Relaxed structures from a DFT study of SiH4 adsorbed on Mo(110) precovered with 2.3 acac per nm²

They can include metastable forms and reference structures, such as a clean host or a free molecule. Learned potentials proposed many of the starting structures, and made any amorphous part.

A slab (C20H32Mo100O8Si), relaxed in rev-vdW-DF2 with the first 50 atoms held:
161
Lattice="13.6343 0 0 -4.5448 12.8545 0 0 0 27.5" pbc="T T F"
Mo 0 0 6
Mo 2.727 0 6
Mo 5.454 0 6
Mo 8.181 0 6
Mo 10.907 0 6
Mo -0.909 2.571 6
Mo 1.818 2.571 6
Mo 4.545 2.571 6
Mo 7.272 2.571 6
Mo 9.998 2.571 6
Mo -1.818 5.142 6
Mo 0.909 5.142 6
Mo 3.636 5.142 6
Mo 6.363 5.142 6
Mo 9.089 5.142 6
Mo -2.727 7.713 6
Mo 0 7.713 6
Mo 2.727 7.713 6
Mo 5.454 7.713 6
Mo 8.181 7.713 6
Mo -3.636 10.284 6
Mo -0.909 10.284 6
Mo 1.818 10.284 6
Mo 4.545 10.284 6
Mo 7.272 10.284 6
Mo 0.909 1.286 8.226
Mo 3.636 1.286 8.226
Mo 6.363 1.286 8.226
Mo 9.089 1.286 8.226
Mo 11.816 1.286 8.226
Mo 0 3.856 8.226
Mo 2.727 3.856 8.226
Mo 5.454 3.856 8.226
Mo 8.181 3.856 8.226
Mo 10.907 3.856 8.226
Mo -0.909 6.427 8.226
Mo 1.818 6.427 8.226
Mo 4.545 6.427 8.226
Mo 7.272 6.427 8.226
Mo 9.999 6.427 8.226
Mo -1.818 8.998 8.226
Mo 0.909 8.998 8.226
Mo 3.636 8.998 8.226
Mo 6.363 8.998 8.226
Mo 9.089 8.998 8.226
Mo -2.727 11.569 8.226
Mo 0 11.569 8.226
Mo 2.727 11.569 8.226
Mo 5.454 11.569 8.226
Mo 8.181 11.569 8.226
Mo 5.48 0.028 10.424
Mo 8.192 0.011 10.408
Mo 9.09 5.139 10.444
Mo -1.807 5.155 10.412
Mo 0.919 5.153 10.442
Mo 6.37 5.154 10.406
Mo -0.011 7.714 10.435
Mo 5.456 7.686 10.41
Mo 10.895 7.713 10.423
Mo -3.605 10.314 10.429
Mo -4.519 12.852 10.446
Mo 2.765 0.003 10.459
Mo 10.019 2.548 10.493
Mo 1.801 2.556 10.468
Mo 4.514 2.584 10.498
Mo 7.281 2.577 10.455
Mo 12.715 2.561 10.498
Mo 3.626 5.12 10.505
Mo 2.729 7.708 10.478
Mo 8.155 7.725 10.479
Mo -0.903 10.289 10.485
Mo 1.8 10.298 10.47
Mo 4.538 10.282 10.463
Mo 7.269 10.27 10.479
Mo 6.356 12.835 10.457
Mo 6.421 1.285 12.538
Mo -0.916 6.442 12.544
Mo 0.901 1.176 12.61
Mo 8.133 3.914 12.577
Mo 1.722 6.388 12.638
Mo 10.032 6.394 12.572
Mo 3.644 8.939 12.566
Mo -1.829 8.975 12.621
Mo 9.135 8.978 12.6
Mo 5.388 11.543 12.601
Mo -2.739 11.572 12.649
Mo 2.733 11.57 12.642
Mo 11.833 1.169 12.685
Mo 9.099 1.303 12.658
Mo 3.688 1.37 12.664
Mo -0.055 3.843 12.664
Mo 2.619 3.829 12.705
Mo 5.574 3.891 12.678
Mo 10.869 3.966 12.689
Mo 4.538 6.38 12.663
Mo 7.315 6.454 12.656
Mo 0.862 8.95 12.667
Mo 6.195 8.929 12.706
Mo 8.171 11.485 12.653
Mo 0.046 11.674 12.704
O 2.381 9.908 14.047
O 10.521 1.77 14.225
O -0.362 1.519 14.252
O 3.569 2.805 14.304
O 2.457 5.326 14.284
O 7.152 7.88 14.285
O -2.222 10.333 14.315
O 6.037 10.427 14.256
C 0.148 10.359 14.478
C 8.364 8.521 14.635
C 1.502 10.937 14.56
C -1.096 11.111 14.639
C -0.265 2.867 14.682
C 10.727 3.087 14.7
C 4.765 3.445 14.695
C 3.702 5.865 14.682
H 0.079 9.246 14.709
C 8.384 9.979 14.705
C 7.289 10.945 14.668
C 12.096 3.581 14.762
C 4.786 4.897 14.788
H 9.268 10.346 15.238
H 5.761 1.641 15.343
H -1.468 4.51 15.338
H 5.65 5.272 15.346
H 9.309 6.708 15.332
H 8.712 3.318 15.425
H 2.834 7.657 15.519
H 1.648 2.553 15.638
H 6.406 12.662 15.638
C 5.533 2.651 15.723
C 9.157 7.751 15.665
H 3.097 11.907 15.657
H -2.333 12.545 15.656
C 0.683 3.036 15.846
C 9.747 3.478 15.775
C 3.581 6.894 15.783
H 10.14 8.212 15.829
C 2.067 11.554 15.819
C 7.173 11.899 15.833
C -1.372 12.029 15.807
H 4.545 7.398 15.943
H -0.598 12.8 15.913
H 6.482 3.142 15.976
H 0.879 4.103 16.029
H 9.861 4.537 16.043
H 8.128 12.418 16.001
H 1.459 12.408 16.14
H 4.931 2.548 16.647
H 8.607 7.725 16.626
H 2.074 10.806 16.634
H 9.907 2.864 16.681
H 3.273 6.411 16.73
H -1.424 11.45 16.749
H 0.244 2.593 16.759
H 6.904 11.345 16.752
H 9.291 10.654 18.446
H -2.407 9.191 18.583
Si -3.2 10.229 19.302
H -2.327 11.403 19.586
H 9.922 9.665 20.582
